First-principles data

At the PBEsol0 level, Cd8SeS3Te4 (Pm) (remark: doubtful: it includes the strain energy of another functional's geometry) shows an energy of mixing from Cd2SeTe and Cd2STe in the R3m structure of 0.618 meV/atom.